Relaxed structures from a DFT study of B substituting for Si at the Σ3 (112)[1-10] symmetric tilt grain boundary in diamond-cubic Si

They can include metastable forms and reference structures, such as a clean host or a free molecule. Learned potentials proposed many of the starting structures, and made any amorphous part.

A periodic cell (BSi223, charge -1), relaxed in r2SCAN:
224
Lattice="11.549 9.4297 0 -3.8497 9.4297 0 0 0 31.8957" pbc="T T T"
Si -2.777 10.245 0.103
Si 0.855 10.241 0.098
Si 4.915 10.249 0.107
Si 8.564 10.247 0.107
Si 2.876 11.465 0.479
Si 10.598 11.469 0.487
Si -0.959 11.699 0.517
Si 6.74 11.698 0.513
Si 0.897 6.315 1.698
Si 4.874 6.314 1.693
Si -2.183 8.61 1.737
Si 0.267 8.612 1.745
Si 5.51 8.61 1.736
Si 7.964 8.611 1.746
Si 4.741 15.742 1.697
Si 8.734 15.745 1.694
Si -0.938 2.993 2.733
Si 2.889 3.166 2.719
Si 2.856 12.416 2.722
Si 6.739 12.607 2.711
Si 6.74 15.006 2.749
Si -0.96 5.381 2.81
Si 2.887 5.569 2.759
Si 2.88 14.796 2.793
Si 4.833 11.763 3.826
Si 8.637 11.758 3.843
Si 1.018 2.335 3.9
Si -2.791 9.404 3.884
Si 0.867 9.41 3.901
Si 4.881 9.405 3.879
Si 8.575 9.396 3.905
Si 0.907 11.767 3.907
Si 2.884 8.633 4.918
Si 6.753 18.066 4.916
Si -0.941 6.227 5.034
Si 6.704 6.19 5.015
Si 2.886 6.276 5.002
Si 6.741 15.708 4.99
Si -0.967 8.62 5.144
Si 6.709 8.571 5.094
Si 4.783 12.545 6.036
Si 0.992 5.406 6.109
Si 4.771 5.399 6.119
Si 8.687 12.544 6.055
Si 4.816 14.897 6.09
Si 8.661 14.9 6.107
Si 1.185 3.034 6.161
Si 0.734 12.455 6.176
Si -0.884 2.352 7.115
B -0.975 11.758 7.141
Si 2.822 11.781 7.115
Si 6.726 11.758 7.13
Si 2.894 9.423 7.181
Si 10.615 9.423 7.18
Si 6.712 9.397 7.286
Si -0.978 9.67 7.266
Si 4.792 6.247 8.321
Si 0.961 6.298 8.288
Si 8.687 8.614 8.287
Si 0.931 8.662 8.257
Si 4.814 15.694 8.309
Si 8.678 15.722 8.319
Si 4.781 8.596 8.385
Si -2.855 8.657 8.355
Si 2.869 3.045 9.081
Si -0.938 3.129 9.324
Si 2.892 12.552 9.327
Si 6.728 12.569 9.329
Si 2.86 5.436 9.397
Si -0.944 5.5 9.425
Si 2.887 14.922 9.431
Si 6.742 14.943 9.435
Si 1.006 2.288 10.347
Si 8.669 11.749 10.347
Si 0.915 11.76 10.299
Si 4.811 11.71 10.393
Si 0.977 9.417 10.476
Si 8.677 9.405 10.495
Si -2.898 9.388 10.632
Si 4.801 9.375 10.645
Si 2.852 6.276 11.641
Si -0.929 6.306 11.669
Si 6.764 6.299 11.673
Si 2.81 8.649 11.745
Si -0.889 8.672 11.729
Si 6.81 8.664 11.743
Si 6.706 15.735 11.681
Si 10.523 8.669 11.763
Si 0.941 12.628 12.441
Si 0.978 3.012 12.544
Si 8.661 12.629 12.476
Si 4.809 12.438 12.579
Si 0.964 5.37 12.711
Si 4.803 5.515 12.688
Si 4.81 14.799 12.716
Si 8.665 14.95 12.695
Si 2.961 2.437 13.695
Si 2.792 11.861 13.676
Si 6.812 11.866 13.704
Si 10.523 11.866 13.683
Si -0.276 9.576 13.894
Si 2.189 9.567 13.896
Si 7.429 9.577 13.904
Si 9.895 9.58 13.908
Si 0.963 5.285 15.05
Si 4.806 5.436 15.04
Si 8.663 14.864 15.046
Si 4.806 14.709 15.054
Si -1.004 4.032 15.448
Si 2.832 13.458 15.444
Si 2.931 4.033 15.456
Si 6.781 13.466 15.46
Si -0.859 8.619 16.013
Si 2.775 8.616 16.013
Si 6.839 8.617 16.018
Si 10.476 8.613 16.017
Si 0.957 7.16 16.427
Si 8.655 7.158 16.429
Si -2.887 7.395 16.378
Si 4.808 7.396 16.375
Si -1.031 3.112 17.605
Si 2.953 3.114 17.613
Si 2.815 12.542 17.603
Si 6.803 12.543 17.616
Si -0.271 10.244 17.667
Si 2.185 10.245 17.656
Si 7.429 10.244 17.669
Si 9.885 10.244 17.658
Si 0.958 6.252 18.627
Si 4.813 6.439 18.606
Si 4.807 15.682 18.629
Si 8.663 15.868 18.608
Si 0.958 3.852 18.672
Si 4.813 4.057 18.712
Si 4.806 13.281 18.672
Si 8.664 13.486 18.713
Si -0.937 7.096 19.766
Si 2.859 7.095 19.752
Si 6.761 7.096 19.766
Si -0.88 9.453 19.826
Si 2.807 9.451 19.802
Si 6.819 9.453 19.827
Si 10.507 9.451 19.804
Si 6.709 16.524 19.753
Si 0.953 0.794 20.85
Si 4.802 10.224 20.849
Si 0.958 3.152 20.918
Si 0.966 12.638 20.931
Si 4.806 12.582 20.918
Si 8.666 12.638 20.932
Si 0.976 10.266 21.025
Si 8.675 10.266 21.026
Si -0.954 3.961 22.048
Si 2.877 3.957 22.034
Si -0.959 6.317 21.986
Si 2.882 6.311 21.965
Si 6.74 6.317 21.985
Si 2.895 13.39 22.048
Si 6.726 13.386 22.033
Si 6.731 15.74 21.966
Si 0.972 7.105 23.085
Si 4.801 7.088 23.077
Si 8.671 7.105 23.085
Si -2.909 9.45 23.118
Si 4.791 9.451 23.118
Si 8.651 16.518 23.078
Si 0.982 9.466 23.229
Si 8.681 9.466 23.23
Si -0.986 10.249 24.245
Si 6.713 10.249 24.247
Si -0.958 3.183 24.28
Si 2.879 3.171 24.259
Si 2.909 10.262 24.344
Si 10.608 10.262 24.345
Si 2.892 12.613 24.28
Si 6.729 12.601 24.259
Si 0.976 6.307 25.291
Si 4.795 6.302 25.288
Si 4.825 15.737 25.291
Si 8.645 15.732 25.288
Si 0.971 3.94 25.407
Si 4.801 3.933 25.397
Si 4.82 13.37 25.407
Si 8.65 13.363 25.397
Si -0.966 7.115 26.319
Si 6.733 7.115 26.319
Si 2.888 7.157 26.368
Si 6.737 16.587 26.368
Si -0.98 9.459 26.456
Si 6.719 9.459 26.458
Si 2.896 9.491 26.612
Si 10.595 9.491 26.612
Si 0.929 12.562 27.644
Si 8.629 12.562 27.644
Si 0.993 3.133 27.65
Si -2.817 10.197 27.737
Si 0.884 10.196 27.712
Si 4.882 10.197 27.738
Si 8.583 10.196 27.714
Si 4.842 12.563 27.651
Si -0.964 6.23 28.45
Si 6.735 6.233 28.451
Si 2.887 6.423 28.554
Si 6.737 15.853 28.555
Si -0.964 3.91 28.677
Si 2.887 4.062 28.694
Si 2.884 13.342 28.676
Si 6.737 13.492 28.693
Si -2.809 6.995 29.679
Si 0.884 6.994 29.676
Si 4.889 6.997 29.679
Si 4.733 16.426 29.678
Si -2.195 9.286 29.888
Si 0.272 9.286 29.878
Si 5.504 9.289 29.892
Si 7.974 9.289 29.884
Si -0.96 3.99 31.031
Si 2.887 4.143 31.033
Si 2.884 13.42 31.03
Si 6.738 13.574 31.033
Si 0.917 5.396 31.437
Si 4.856 5.395 31.434
Si 4.765 14.824 31.435
Si 8.71 14.823 31.436

A periodic cell (BSi223, charge -1), relaxed in r2SCAN:
224
Lattice="11.549 9.4297 0 -3.8497 9.4297 0 0 0 31.8957" pbc="T T T"
Si -2.778 10.249 0.102
Si 0.856 10.245 0.099
Si 4.917 10.25 0.101
Si 8.561 10.248 0.1
Si 2.881 11.467 0.47
Si 10.592 11.471 0.475
Si -0.959 11.703 0.516
Si 6.74 11.701 0.509
Si 0.895 6.32 1.696
Si 4.876 6.318 1.69
Si -2.186 8.617 1.74
Si 0.266 8.617 1.749
Si 5.51 8.614 1.735
Si 7.965 8.615 1.744
Si 4.742 15.746 1.692
Si 8.731 15.75 1.691
Si -0.951 2.999 2.714
Si 2.889 3.177 2.717
Si 2.868 12.421 2.707
Si 6.738 12.608 2.708
Si 6.738 15.008 2.749
Si -0.964 5.384 2.804
Si 2.887 5.577 2.756
Si 2.881 14.802 2.791
Si 4.834 11.763 3.829
Si 8.635 11.764 3.843
Si 1.006 2.338 3.869
Si -2.805 9.412 3.885
Si 0.874 9.408 3.907
Si 4.883 9.406 3.879
Si 8.577 9.407 3.901
Si 0.917 11.764 3.88
Si 2.89 8.63 4.925
Si 6.746 18.067 4.92
Si -0.965 6.238 5.021
Si 6.726 6.218 5.006
Si 2.887 6.272 5.001
Si 6.738 15.709 4.99
Si -0.978 8.617 5.124
Si 6.718 8.588 5.093
Si 4.807 12.544 6.04
Si 1.015 3.107 6.097
Si 0.966 5.462 6.112
Si 4.802 5.456 6.121
Si 0.908 12.531 6.113
Si 8.655 12.539 6.062
Si 4.819 14.898 6.097
Si 8.649 14.897 6.115
Si -0.945 2.348 7.142
Si 6.718 11.74 7.147
Si 2.883 11.772 7.144
Si 2.895 9.407 7.19
Si 10.612 9.415 7.184
Si -0.97 9.44 7.326
Si 6.699 9.372 7.3
Si 2.879 2.404 7.402
Si 1.012 6.214 8.342
Si 0.986 8.576 8.315
Si 8.684 8.605 8.295
Si 4.812 15.684 8.318
Si 8.659 15.68 8.341
Si 4.756 6.196 8.36
Si -2.899 8.601 8.402
Si 4.764 8.556 8.405
B 2.871 3.118 9.34
Si 6.717 12.547 9.346
Si -0.877 3.117 9.355
Si 2.872 5.209 9.429
Si -0.944 5.483 9.434
Si 2.822 12.544 9.355
Si 2.883 14.912 9.434
Si 6.727 14.915 9.451
Si 0.739 11.834 10.246
Si 1.182 2.369 10.291
Si 8.692 11.745 10.349
Si 4.774 11.7 10.397
Si 8.679 9.405 10.5
Si 0.952 9.476 10.48
Si -2.867 9.452 10.635
Si 4.79 9.368 10.653
Si 2.843 6.26 11.607
Si -0.923 6.302 11.673
Si 6.757 6.296 11.675
Si 2.787 8.648 11.725
Si -0.887 8.668 11.729
Si 6.808 8.661 11.742
Si 6.714 15.751 11.682
Si 10.545 8.696 11.752
Si 0.935 12.627 12.42
Si 0.987 3.008 12.521
Si 8.664 12.627 12.476
Si 4.808 12.441 12.577
Si 0.971 5.364 12.711
Si 4.789 5.518 12.687
Si 4.813 14.807 12.712
Si 8.668 14.949 12.693
Si 2.963 2.446 13.696
Si 2.785 11.862 13.659
Si 6.812 11.865 13.698
Si 10.535 11.867 13.669
Si -0.274 9.582 13.891
Si 2.188 9.563 13.888
Si 7.432 9.577 13.899
Si 9.898 9.585 13.901
Si 0.966 5.286 15.048
Si 4.805 5.439 15.038
Si 4.805 14.707 15.049
Si 8.666 14.861 15.043
Si -0.998 4.029 15.439
Si 2.828 13.456 15.432
Si 2.932 4.037 15.457
Si 6.782 13.465 15.455
Si -0.858 8.621 16.008
Si 2.776 8.618 16.006
Si 6.841 8.618 16.013
Si 10.477 8.612 16.01
Si 0.958 7.162 16.423
Si 8.656 7.157 16.423
Si -2.885 7.395 16.372
Si 4.809 7.398 16.372
Si -1.029 3.111 17.597
Si 2.955 3.115 17.612
Si 2.815 12.542 17.594
Si 6.805 12.543 17.61
Si -0.27 10.245 17.663
Si 2.186 10.245 17.65
Si 7.432 10.243 17.664
Si 9.888 10.243 17.652
Si 0.959 6.254 18.623
Si 4.814 6.44 18.602
Si 4.808 15.682 18.623
Si 8.665 15.868 18.602
Si 0.959 3.852 18.668
Si 4.815 4.058 18.708
Si 4.806 13.281 18.664
Si 8.666 13.486 18.706
Si 2.86 7.096 19.747
Si 6.71 16.524 19.747
Si -0.936 7.096 19.762
Si 6.763 7.096 19.761
Si -0.879 9.454 19.822
Si 2.808 9.452 19.797
Si 6.821 9.453 19.822
Si 10.508 9.451 19.799
Si 0.954 0.794 20.845
Si 4.803 10.224 20.844
Si 0.958 3.153 20.914
Si 0.968 12.639 20.927
Si 4.807 12.583 20.911
Si 8.667 12.638 20.926
Si 0.978 10.267 21.02
Si 8.677 10.267 21.021
Si -0.953 3.961 22.044
Si 2.878 3.958 22.029
Si -0.958 6.317 21.981
Si 2.883 6.312 21.961
Si 6.741 6.317 21.981
Si 2.897 13.391 22.044
Si 6.727 13.387 22.027
Si 6.732 15.741 21.961
Si 0.972 7.106 23.081
Si 4.802 7.089 23.073
Si 8.672 7.106 23.08
Si -2.908 9.451 23.114
Si 4.791 9.451 23.113
Si 8.651 16.518 23.073
Si 0.982 9.467 23.225
Si 8.681 9.467 23.225
Si -0.986 10.25 24.242
Si 6.713 10.25 24.241
Si -0.957 3.184 24.276
Si 2.88 3.172 24.254
Si 2.909 10.263 24.34
Si 10.609 10.263 24.34
Si 2.892 12.614 24.276
Si 6.73 12.602 24.253
Si 0.976 6.309 25.287
Si 4.795 6.303 25.284
Si 4.826 15.738 25.287
Si 8.645 15.733 25.284
Si 0.971 3.942 25.403
Si 4.801 3.935 25.393
Si 4.821 13.371 25.403
Si 8.651 13.364 25.393
Si -0.966 7.117 26.315
Si 6.733 7.117 26.315
Si 2.888 7.159 26.364
Si 6.738 16.588 26.364
Si -0.98 9.462 26.453
Si 6.719 9.462 26.453
Si 2.896 9.492 26.608
Si 10.595 9.492 26.608
Si 0.993 3.135 27.647
Si 0.929 12.563 27.64
Si 4.843 12.565 27.647
Si 8.629 12.563 27.64
Si -2.817 10.199 27.735
Si 0.884 10.197 27.71
Si 4.882 10.199 27.734
Si 8.584 10.197 27.709
Si -0.964 6.234 28.447
Si 6.735 6.235 28.446
Si 2.887 6.425 28.552
Si 6.737 15.855 28.551
Si -0.964 3.914 28.672
Si 2.887 4.064 28.691
Si 2.885 13.344 28.67
Si 6.737 13.495 28.69
Si -2.809 6.998 29.676
Si 0.884 6.997 29.674
Si 4.89 6.998 29.675
Si 4.733 16.427 29.673
Si -2.194 9.289 29.887
Si 0.271 9.289 29.877
Si 5.505 9.29 29.886
Si 7.973 9.29 29.878
Si -0.962 3.994 31.026
Si 2.886 4.147 31.031
Si 2.885 13.423 31.024
Si 6.738 13.577 31.029
Si 0.916 5.4 31.435
Si 4.857 5.397 31.431
Si 4.765 14.827 31.431
Si 8.709 14.828 31.433

A periodic cell (BSi223, charge -1), relaxed in r2SCAN:
224
Lattice="11.549 9.4297 0 -3.8497 9.4297 0 0 0 31.8957" pbc="T T T"
Si -2.778 10.244 0.086
Si 0.857 10.24 0.084
Si 4.921 10.243 0.086
Si 8.557 10.24 0.084
Si 2.887 11.462 0.447
Si 10.587 11.463 0.447
Si -0.959 11.699 0.499
Si 6.74 11.698 0.498
Si 0.895 6.315 1.69
Si 4.88 6.315 1.681
Si -2.187 8.613 1.727
Si 0.268 8.614 1.738
Si 5.512 8.612 1.727
Si 7.967 8.614 1.736
Si 4.744 15.744 1.685
Si 8.729 15.746 1.681
Si -0.965 2.991 2.678
Si 2.89 3.176 2.7
Si 2.884 12.42 2.678
Si 6.739 12.606 2.698
Si 6.738 15.006 2.747
Si -0.967 5.372 2.79
Si 2.891 5.577 2.75
Si 2.884 14.802 2.787
Si 0.988 2.334 3.825
Si 0.935 11.763 3.837
Si 4.838 11.763 3.822
Si 8.635 11.763 3.836
Si -2.811 9.407 3.873
Si 0.878 9.405 3.897
Si 4.889 9.407 3.872
Si 8.577 9.405 3.896
Si 2.895 8.635 4.921
Si 6.744 18.064 4.92
Si -0.973 6.221 5.011
Si 6.732 6.221 5.007
Si 2.895 6.277 4.998
Si 6.738 15.706 4.993
Si -0.979 8.593 5.095
Si 6.72 8.593 5.095
Si 0.965 3.119 6.038
Si 4.815 12.549 6.034
Si 0.97 5.472 6.106
Si 4.808 5.471 6.135
Si 0.958 12.544 6.056
Si 8.655 12.543 6.054
Si 4.82 14.902 6.111
Si 8.644 14.899 6.132
Si -0.956 2.341 7.147
Si 2.896 11.773 7.146
Si 2.909 9.41 7.188
Si 10.604 9.408 7.187
Si -0.973 11.755 7.156
Si 6.726 11.755 7.152
Si -0.985 9.393 7.299
Si 6.716 9.394 7.298
Si 0.968 6.26 8.329
Si 0.985 8.611 8.31
Si 8.682 8.608 8.312
Si 4.817 15.686 8.337
Si 4.822 6.248 8.374
Si -2.913 8.595 8.413
Si 4.79 8.6 8.418
Si 8.638 15.673 8.371
Si -0.954 3.127 9.358
Si 2.874 3.125 9.363
Si 2.907 12.564 9.354
Si 6.719 12.556 9.356
Si -0.956 5.497 9.465
Si 2.878 5.493 9.478
Si 2.916 14.931 9.509
Si 6.707 14.92 9.516
Si 0.958 2.269 10.427
Si 0.971 11.749 10.386
Si 4.811 11.713 10.432
Si 8.656 11.741 10.388
Si 0.981 9.406 10.517
Si 8.674 9.398 10.521
Si -2.905 9.365 10.678
Si 4.809 9.378 10.681
Si -0.937 6.299 11.709
Si 2.858 6.307 11.719
Si 6.825 6.287 11.777
Si 10.506 8.648 11.799
Si -0.885 8.665 11.766
Si 2.818 8.674 11.797
Si 6.815 8.66 11.781
Si 6.647 15.707 11.781
Si 0.979 12.639 12.515
Si 8.643 12.63 12.517
Si 0.958 3.008 12.609
Si 4.811 12.467 12.606
Si 0.96 5.368 12.744
Si 4.823 5.53 12.728
Si 8.65 14.952 12.728
Si 4.809 14.8 13.004
Si 2.968 2.441 13.719
Si 10.502 11.86 13.724
Si 2.833 11.904 13.756
Si 6.786 11.896 13.757
Si -0.265 9.584 13.922
Si 2.201 9.609 13.938
Si 7.414 9.598 13.932
Si 9.881 9.574 13.933
Si 0.958 5.273 15.08
Si 4.879 5.421 15.073
B 4.809 14.688 15.065
Si 8.59 14.844 15.074
Si 3.06 13.605 15.435
Si 6.558 13.598 15.435
Si -1.043 4.034 15.471
Si 2.963 4.04 15.472
Si 6.89 8.53 16.006
Si 10.422 8.524 16.008
Si -0.866 8.612 16.023
Si 2.783 8.611 16.026
Si 4.805 16.354 16.255
Si 0.957 7.162 16.433
Si -2.9 7.391 16.367
Si 4.819 7.396 16.367
Si 6.774 12.541 17.548
Si -1.039 3.069 17.602
Si 2.957 3.106 17.619
Si 7.421 10.22 17.627
Si 9.867 10.193 17.634
Si 2.198 10.271 17.638
Si 2.845 12.575 17.557
Si -0.26 10.242 17.662
Si 0.955 6.239 18.624
Si 4.814 6.435 18.593
Si 4.809 15.656 18.553
Si 8.66 15.846 18.589
Si 0.951 3.835 18.661
Si 4.831 4.054 18.688
Si 4.814 13.262 18.68
Si 8.642 13.456 18.677
Si 2.86 7.093 19.735
Si 6.78 7.082 19.726
Si 6.694 16.499 19.716
Si -0.944 7.082 19.751
Si -0.879 9.441 19.814
Si 6.819 9.442 19.797
Si 10.502 9.426 19.784
Si 2.808 9.454 19.783
Si 0.948 0.781 20.828
Si 4.806 10.209 20.835
Si 0.955 3.14 20.905
Si 0.972 12.632 20.908
Si 4.808 12.564 20.916
Si 8.656 12.623 20.904
Si 0.977 10.261 21.009
Si 8.672 10.252 21.001
Si 2.882 6.306 21.947
Si 6.726 15.726 21.937
Si -0.962 3.949 22.024
Si 2.88 3.951 22.01
Si -0.962 6.306 21.969
Si 6.746 6.309 21.953
Si 2.897 13.382 22.034
Si 6.727 13.374 22.021
Si 0.97 7.097 23.066
Si 4.807 7.076 23.054
Si 8.671 7.094 23.063
Si -2.911 9.44 23.098
Si 4.791 9.437 23.101
Si 8.644 16.507 23.054
Si 0.981 9.459 23.212
Si 8.679 9.456 23.207
Si 2.88 3.165 24.237
Si -0.988 10.243 24.225
Si 6.713 10.24 24.228
Si 6.73 12.591 24.245
Si -0.961 3.175 24.259
Si 2.909 10.254 24.326
Si 10.605 10.254 24.323
Si 2.891 12.605 24.265
Si 0.975 6.301 25.273
Si 4.797 6.294 25.267
Si 4.825 15.729 25.271
Si 8.642 15.725 25.267
Si 0.969 3.934 25.384
Si 4.799 3.925 25.381
Si 4.82 13.363 25.39
Si 8.65 13.356 25.381
Si -0.969 7.111 26.299
Si 6.733 7.109 26.3
Si 2.888 7.15 26.348
Si 6.736 16.58 26.349
Si -0.981 9.455 26.438
Si 6.719 9.453 26.439
Si 2.895 9.484 26.593
Si 10.594 9.485 26.591
Si 0.992 3.129 27.63
Si 0.928 12.556 27.628
Si 4.842 12.558 27.634
Si 8.629 12.557 27.628
Si -2.819 10.193 27.718
Si 0.884 10.191 27.695
Si 4.881 10.192 27.72
Si 8.584 10.191 27.695
Si -0.965 6.231 28.432
Si 6.735 6.229 28.432
Si 2.887 6.419 28.537
Si 6.736 15.849 28.537
Si -0.964 3.911 28.655
Si 2.886 4.058 28.677
Si 2.884 13.339 28.656
Si 6.737 13.488 28.678
Si -2.811 6.993 29.663
Si 0.884 6.992 29.661
Si 4.889 6.992 29.663
Si 4.734 16.421 29.661
Si -2.195 9.283 29.87
Si 0.271 9.283 29.862
Si 5.505 9.282 29.871
Si 7.971 9.283 29.862
Si -0.962 3.992 31.009
Si 2.886 4.144 31.017
Si 2.887 13.42 31.009
Si 6.737 13.574 31.017
Si 0.916 5.395 31.425
Si 4.858 5.393 31.421
Si 4.765 14.823 31.423
Si 8.708 14.823 31.421

A periodic cell (BSi223, charge -1), relaxed in r2SCAN:
224
Lattice="11.549 9.4297 0 -3.8497 9.4297 0 0 0 31.8957" pbc="T T T"
Si -2.779 10.249 0.077
Si 0.857 10.245 0.074
Si 4.921 10.248 0.074
Si 8.556 10.245 0.073
Si 2.887 11.467 0.434
Si 10.586 11.466 0.437
Si -0.959 11.704 0.488
Si 6.74 11.703 0.488
Si 0.893 6.319 1.671
Si 4.88 6.32 1.666
Si -2.188 8.617 1.718
Si 0.268 8.619 1.727
Si 5.51 8.617 1.716
Si 7.966 8.618 1.726
Si 4.743 15.749 1.672
Si 8.729 15.75 1.669
Si -0.967 2.994 2.667
Si 2.889 3.18 2.689
Si 2.888 5.581 2.732
Si 2.883 12.424 2.665
Si 6.738 12.61 2.688
Si 6.737 15.01 2.733
Si -0.966 5.376 2.773
Si 2.884 14.806 2.773
Si 0.987 2.338 3.813
Si 0.935 11.767 3.826
Si 4.837 11.768 3.812
Si 8.633 11.766 3.826
Si -2.811 9.411 3.863
Si 0.877 9.409 3.886
Si 4.888 9.411 3.862
Si 8.576 9.409 3.885
Si 2.893 8.638 4.91
Si 6.742 18.068 4.909
Si -0.969 6.224 4.992
Si 6.73 6.224 4.992
Si 2.888 6.28 4.979
Si 6.738 15.71 4.979
Si -0.979 8.596 5.084
Si 6.719 8.596 5.084
Si 0.964 3.122 6.026
Si 0.956 12.546 6.045
Si 8.654 12.545 6.045
Si 4.814 12.552 6.026
Si 0.969 5.475 6.094
Si 4.8 5.472 6.109
Si 4.819 14.905 6.096
Si 8.649 14.901 6.108
Si -0.956 2.344 7.137
Si -0.975 11.757 7.144
Si 2.895 11.773 7.138
Si 6.724 11.757 7.145
Si 2.905 9.411 7.179
Si 10.604 9.412 7.177
Si -0.985 9.395 7.288
Si 6.713 9.396 7.288
Si 4.805 6.25 8.342
Si 0.965 6.261 8.319
Si 0.982 8.612 8.305
Si 8.681 8.614 8.305
Si 4.817 15.692 8.321
Si 8.652 15.678 8.341
Si -2.912 8.599 8.402
Si 4.787 8.601 8.407
Si -0.951 3.13 9.347
Si 2.902 12.559 9.348
Si 2.87 3.125 9.35
Si 6.719 12.556 9.352
Si -0.957 5.499 9.459
Si 2.874 5.492 9.467
Si 2.897 14.928 9.459
Si 6.725 14.922 9.471
Si 0.957 2.274 10.424
Si 0.963 11.744 10.376
Si 4.808 11.708 10.432
Si 8.661 11.749 10.381
Si 0.975 9.401 10.516
Si 8.674 9.404 10.515
Si -2.9 9.371 10.668
Si 4.8 9.373 10.675
Si -0.938 6.299 11.707
Si 2.851 6.299 11.71
Si 6.771 6.299 11.706
Si 6.704 15.73 11.716
Si -0.89 8.665 11.773
Si 2.812 8.665 11.797
Si 6.812 8.665 11.775
Si 10.512 8.665 11.79
Si 0.959 12.626 12.506
Si 8.656 12.635 12.512
Si 0.955 3.009 12.611
Si 4.811 12.443 12.621
Si 4.81 5.516 12.725
Si 0.955 5.368 12.752
Si 4.811 14.805 12.77
Si 8.658 14.954 12.751
Si 2.959 2.433 13.731
Si 2.805 11.867 13.738
Si 6.813 11.86 13.74
Si 10.502 11.867 13.733
Si -0.287 9.569 13.946
Si 2.184 9.576 13.948
Si 7.431 9.568 13.942
Si 9.893 9.578 13.937
Si 0.952 5.281 15.091
Si 4.81 5.439 15.076
Si 4.819 14.726 15.114
Si 8.657 14.873 15.11
Si -1.017 4.024 15.503
Si 2.929 4.037 15.485
Si 2.843 13.474 15.489
Si 6.782 13.457 15.5
Si 10.478 8.626 16.038
Si -0.882 8.606 16.065
Si 2.78 8.616 16.054
Si 6.863 8.6 16.063
Si 4.819 7.4 16.403
Si 0.951 7.164 16.458
Si 8.692 7.158 16.521
Si -2.922 7.39 16.477
Si 2.949 3.112 17.638
Si 2.845 12.574 17.65
Si -1.056 3.103 17.663
Si -0.262 10.247 17.692
Si 7.437 10.241 17.7
Si 9.892 10.207 17.728
Si 2.199 10.268 17.681
Si 6.806 12.536 17.656
Si 4.842 6.438 18.629
Si 0.947 3.851 18.688
Si 4.813 4.059 18.726
Si 0.922 6.25 18.652
Si 4.841 13.358 18.706
Si 8.641 13.532 18.745
Si 5.031 15.785 18.777
Si 8.443 15.934 18.764
Si -1.011 7.087 19.76
Si 2.856 7.091 19.751
Si 6.827 7.087 19.761
Si 10.508 9.18 19.806
Si -0.889 9.441 19.844
Si 2.813 9.448 19.816
Si 6.823 9.439 19.85
B 6.716 16.527 19.763
Si 0.905 0.742 20.818
Si 4.808 10.227 20.85
Si 0.937 3.111 20.916
Si 0.968 12.632 20.939
Si 4.821 12.583 20.921
Si 8.67 12.596 20.922
Si 8.727 10.211 20.996
Si 0.974 10.261 21.025
Si 6.736 15.818 21.707
Si 2.862 3.937 22.02
Si -0.962 3.957 22.033
Si -0.97 6.316 21.978
Si 2.876 6.296 21.958
Si 6.749 6.321 21.979
Si 2.903 13.394 22.039
Si 6.743 13.442 21.986
Si 4.873 16.519 23.013
Si 8.603 16.505 23.006
Si 0.966 7.099 23.069
Si 4.801 7.082 23.059
Si -2.908 9.435 23.096
Si 4.79 9.446 23.11
Si 8.682 9.449 23.207
Si 0.982 9.46 23.226
Si 2.877 3.164 24.246
Si -0.993 10.244 24.227
Si 6.72 10.265 24.21
Si 6.732 12.625 24.209
Si -0.961 3.176 24.262
Si 2.91 10.262 24.331
Si 10.608 10.254 24.318
Si 2.894 12.612 24.267
Si 4.843 15.737 25.233
Si 8.627 15.731 25.23
Si 0.973 6.304 25.273
Si 4.796 6.302 25.268
Si 0.967 3.937 25.387
Si 4.8 3.933 25.377
Si 4.829 13.374 25.379
Si 8.646 13.365 25.37
Si -0.982 7.113 26.276
Si 6.748 7.122 26.27
Si 2.887 7.157 26.345
Si 6.737 16.584 26.338
Si -0.983 9.456 26.436
Si 6.721 9.469 26.422
Si 2.896 9.489 26.595
Si 10.595 9.488 26.585
Si 0.992 3.132 27.629
Si 0.928 12.561 27.622
Si 4.846 12.564 27.622
Si 8.626 12.563 27.616
Si -2.821 10.197 27.714
Si 0.883 10.195 27.69
Si 4.885 10.199 27.71
Si 8.585 10.198 27.684
Si -0.972 6.235 28.413
Si 6.742 6.24 28.407
Si 2.887 6.424 28.531
Si 6.737 15.853 28.525
Si -0.968 3.915 28.645
Si 2.888 13.349 28.64
Si 2.886 4.063 28.67
Si 6.737 13.493 28.669
Si 0.879 6.995 29.646
Si 4.895 6.998 29.645
Si 4.735 16.427 29.649
Si -2.812 6.997 29.653
Si 7.972 9.288 29.85
Si -2.195 9.286 29.863
Si 0.269 9.286 29.854
Si 5.508 9.287 29.859
Si -0.965 3.996 30.998
Si 2.887 4.151 31.008
Si 2.888 13.427 30.994
Si 6.736 13.579 31.007
Si 0.913 5.399 31.409
Si 4.86 5.399 31.406
Si 4.765 14.83 31.41
Si 8.707 14.828 31.41
